CrCoO3 (space group R-3, No. 148), temperature: 300 / r²SCAN / share of the heat-carrying phonons' scattering that is by four-phonon collisions at 300 K by the Boltzmann equation in r2SCAN: 1.0 % / free path beyond which half of the heat is carried at 300 K by the Boltzmann equation in r2SCAN: 118.6 nm
Sr4Ba2Ge3N4 (space group Ccce, No. 68), temperature: 300 / r²SCAN / share of the heat-carrying phonons' scattering that is by four-phonon collisions at 300 K by the Boltzmann equation in r2SCAN: 10.9 % / free path beyond which half of the heat is carried at 300 K by the Boltzmann equation in r2SCAN: 30.5 nm
YTaRu4SnGe (space group P4/mmm), temperature: 300 / r²SCAN / share of the heat-carrying phonons' scattering that is by four-phonon collisions at 300 K by the Boltzmann equation in r2SCAN: 7.6 % / free path beyond which half of the heat is carried at 300 K by the Boltzmann equation in r2SCAN: 21.2 nm / rise in the lattice thermal conductivity in r2SCAN at 300 K with one isotope of each element: 12.5 %
Cu2GeO3 (space group P-1, No. 2), temperature: 300 / r²SCAN / share of the heat-carrying phonons' scattering that is by four-phonon collisions at 300 K by the Boltzmann equation in r2SCAN: 17.5 % / free path beyond which half of the heat is carried at 300 K by the Boltzmann equation in r2SCAN: 9.8 nm
RuBO3 (space group R-3c, No. 167), temperature: 300 / r²SCAN / share of the heat-carrying phonons' scattering that is by four-phonon collisions at 300 K by the Boltzmann equation in r2SCAN: 2.2 % / free path beyond which half of the heat is carried at 300 K by the Boltzmann equation in r2SCAN: 109.6 nm / rise in the lattice thermal conductivity in r2SCAN at 300 K with one isotope of each element: 5.7 %
V2Ti5O13 (space group P-1, No. 2), temperature: 300 / r²SCAN / share of the heat-carrying phonons' scattering that is by four-phonon collisions at 300 K by the Boltzmann equation in r2SCAN: 11.5 % / free path beyond which half of the heat is carried at 300 K by the Boltzmann equation in r2SCAN: 21.3 nm
nickel stannate (space group R-3, No. 148), temperature: 300 / r2SCAN+rVV10 / share of the heat-carrying phonons' scattering that is by four-phonon collisions at 300 K by the Boltzmann equation in r2SCAN: 3.0 % / free path beyond which half of the heat is carried at 300 K by the Boltzmann equation in r2SCAN: 112.1 nm
potassium metagallate (space group Pbca, No. 61), temperature: 300 / r²SCAN / share of the heat-carrying phonons' scattering that is by four-phonon collisions at 300 K by the Boltzmann equation in r2SCAN: 28.2 % / free path beyond which half of the heat is carried at 300 K by the Boltzmann equation in r2SCAN: 7.9 nm
TlPbBi2NiNb3O13 (space group P1), temperature: 300 / r²SCAN / share of the heat-carrying phonons' scattering that is by four-phonon collisions at 300 K by the Boltzmann equation in r2SCAN: 16.0 % / free path beyond which half of the heat is carried at 300 K by the Boltzmann equation in r2SCAN: 19.2 nm
HgCa3O4 (space group R-3, No. 148), temperature: 300 / r²SCAN / share of the heat-carrying phonons' scattering that is by four-phonon collisions at 300 K by the Boltzmann equation in r2SCAN: 11.2 % / free path beyond which half of the heat is carried at 300 K by the Boltzmann equation in r2SCAN: 15.9 nm
BeAlB (space group F-43m), temperature: 300, grain: 20 / r²SCAN / share of the heat-carrying phonons' scattering that is by four-phonon collisions at 300 K by the Boltzmann equation in r2SCAN: 5.4 % / free path beyond which half of the heat is carried at 300 K by the Boltzmann equation in r2SCAN: 77.5 nm
Ga24Zn7O4N26 (space group Imm2, No. 44), temperature: 300 / r²SCAN / share of the heat-carrying phonons' scattering that is by four-phonon collisions at 300 K by the Boltzmann equation in r2SCAN: 4.7 % / free path beyond which half of the heat is carried at 300 K by the Boltzmann equation in r2SCAN: 243.8 nm
MnZn2O3 (space group Cmc2_1, No. 36), temperature: 300 / r²SCAN / share of the heat-carrying phonons' scattering that is by four-phonon collisions at 300 K by the Boltzmann equation in r2SCAN: 17.1 % / free path beyond which half of the heat is carried at 300 K by the Boltzmann equation in r2SCAN: 48.3 nm / rise in the lattice thermal conductivity in r2SCAN at 300 K with one isotope of each element: 4.0 %
Be2W2C3 (space group P6_3/mmc, No. 194), temperature: 300 / r²SCAN / share of the heat-carrying phonons' scattering that is by four-phonon collisions at 300 K by the Boltzmann equation in r2SCAN: 1.3 % / free path beyond which half of the heat is carried at 300 K by the Boltzmann equation in r2SCAN: 268.9 nm
MnGe2O6 (space group P4_2/mnm, No. 136), temperature: 300, grain: 20 / r²SCAN / share of the heat-carrying phonons' scattering that is by four-phonon collisions at 300 K by the Boltzmann equation in r2SCAN: 2.6 % / free path beyond which half of the heat is carried at 300 K by the Boltzmann equation in r2SCAN: 88.0 nm
CrBS3 (space group R-3c), temperature: 300 / r2SCAN+rVV10 / share of the heat-carrying phonons' scattering that is by four-phonon collisions at 300 K by the Boltzmann equation in r2SCAN: 7.3 % / free path beyond which half of the heat is carried at 300 K by the Boltzmann equation in r2SCAN: 41.5 nm